Simulation summary

Formula	System	Functional	Remark	Result
two-atom system of uncharged Ca and Fe in free space	lowest-energy state found, with respect to the isolated atoms	scalar-relativistic r²SCAN	not checked against measurements	E_int at R = 0.5 Å 990.4 eV; E_int at R = 0.6 Å 529.8 eV; E_int at R = 0.7 Å 285.3 eV; E_int at R = 0.8 Å 161.8 eV; E_int at R = 0.9 Å 95.97 eV; E_int at R = 1 Å 58.53 eV
two-atom system of uncharged Be and Al in free space	lowest-energy state found, with respect to the isolated atoms	scalar-relativistic LDA	not checked against measurements	E_int at R = 2 Å -0.623 eV; E_int at R = 2.2 Å -1.059 eV
isolated system of two neutral cadmium atoms	lowest-energy state found, with respect to the isolated atoms	scalar-relativistic MP2	not checked against measurements	E_int at R = 1.1 Å 174.3 eV; E_int at R = 1.2 Å 115.3 eV; E_int at R = 1.3 Å 76.24 eV; E_int at R = 1.4 Å 50.00 eV; E_int at R = 1.5 Å 32.96 eV; E_int at R = 1.6 Å 21.68 eV
two-atom system of uncharged Sr and Pb in free space	lowest-energy state found, with respect to the isolated atoms	scalar-relativistic CCSD(T)	not checked against measurements	E_int at R = 1 Å 286.4 eV
two-atom system of uncharged C and Rb in free space	lowest-energy state found, with respect to the isolated atoms	scalar-relativistic PBE0	not checked against measurements	E_int at R = 1.5 Å 4.614 eV; E_int at R = 1.6 Å 2.941 eV; E_int at R = 1.8 Å 0.990 eV; E_int at R = 2 Å -0.652 eV; E_int at R = 2.2 Å -1.658 eV
two-atom system of uncharged Rh and Cd in free space	lowest-energy state found, with respect to the isolated atoms	scalar-relativistic PBE0	not checked against measurements	E_int at R = 2.4 Å -0.607 eV
an isolated pair of neutral K and La atoms	lowest electronic state found, relative to the separate atoms	scalar-relativistic CCSD(T)	not checked against measurements	E_int at R = 2.8 Å 0.262 eV; E_int at R = 3 Å -0.038 eV
two-atom system of uncharged Li and Se in free space	lowest-energy state found, with respect to the isolated atoms	scalar-relativistic PBE0	not checked against measurements	E_int at R = 0.8 Å 52.75 eV; E_int at R = 0.9 Å 34.44 eV; E_int at R = 1 Å 23.22 eV; E_int at R = 1.1 Å 15.66 eV; E_int at R = 1.2 Å 10.26 eV; E_int at R = 1.3 Å 6.347 eV
two-atom system of uncharged Sr and Ba in free space	lowest-energy state found, with respect to the isolated atoms	scalar-relativistic MP2	not checked against measurements	E_int at R = 1.4 Å 70.87 eV; E_int at R = 1.5 Å 50.90 eV; E_int at R = 1.6 Å 37.26 eV; E_int at R = 1.8 Å 20.14 eV; E_int at R = 2 Å 11.14 eV; E_int at R = 2.2 Å 6.574 eV
two-atom system of uncharged Ne and Sb in free space	lowest-energy state found, with respect to the isolated atoms	scalar-relativistic ωB97M-V	not checked against measurements	E_int at R = 1.1 Å 56.48 eV; E_int at R = 1.2 Å 35.79 eV; E_int at R = 1.3 Å 23.07 eV; E_int at R = 1.4 Å 15.20 eV; E_int at R = 1.5 Å 10.27 eV; E_int at R = 1.6 Å 7.145 eV
two-atom system of uncharged As and Cd in free space	lowest-energy state found, with respect to the isolated atoms	scalar-relativistic MP2	not checked against measurements	E_int at R = 0.8 Å 467.0 eV; E_int at R = 0.9 Å 289.8 eV; E_int at R = 1 Å 178.7 eV; E_int at R = 1.1 Å 111.2 eV; E_int at R = 1.2 Å 70.17 eV; E_int at R = 1.3 Å 44.93 eV
two-atom system of uncharged Sr and W in free space	lowest-energy state found, with respect to the isolated atoms	scalar-relativistic Hartree-Fock	not checked against measurements	E_int at R = 0.35 Å 9524.3 eV; E_int at R = 0.4 Å 6539.9 eV; E_int at R = 0.45 Å 4612.1 eV; E_int at R = 0.5 Å 3280.2 eV; E_int at R = 0.6 Å 1719.4 eV; E_int at R = 0.7 Å 979.4 eV
an isolated pair of neutral Na and Ru atoms	lowest electronic state found, relative to the separate atoms	scalar-relativistic Hartree-Fock	not checked against measurements	E_int at R = 0.2 Å 9036.2 eV; E_int at R = 0.25 Å 5563.0 eV; E_int at R = 0.3 Å 3624.3 eV; E_int at R = 0.35 Å 2491.3 eV; E_int at R = 0.4 Å 1788.9 eV; E_int at R = 0.45 Å 1312.0 eV
two-atom system of uncharged Sb and Lu in free space	lowest-energy state found, with respect to the isolated atoms	scalar-relativistic r²SCAN	not checked against measurements	E_int at R = 1.5 Å 34.93 eV; E_int at R = 1.6 Å 23.00 eV; E_int at R = 1.8 Å 9.285 eV; E_int at R = 2 Å 2.544 eV; E_int at R = 2.2 Å -0.685 eV; E_int at R = 2.4 Å -1.991 eV
an isolated pair of neutral Mg and K atoms	lowest electronic state found, relative to the separate atoms	scalar-relativistic ωB97M-V	not checked against measurements	E_int at R = 1.5 Å 13.43 eV; E_int at R = 1.6 Å 10.07 eV; E_int at R = 1.8 Å 6.116 eV; E_int at R = 2 Å 4.010 eV; E_int at R = 2.2 Å 2.684 eV; E_int at R = 2.4 Å 1.733 eV
two-atom system of uncharged Ge and Hg in free space	lowest-energy state found, with respect to the isolated atoms	scalar-relativistic r²SCAN	not checked against measurements	E_int at R = 1.4 Å 34.06 eV; E_int at R = 1.5 Å 21.57 eV; E_int at R = 1.6 Å 13.51 eV; E_int at R = 1.8 Å 4.890 eV; E_int at R = 2 Å 1.281 eV; E_int at R = 2.2 Å -0.151 eV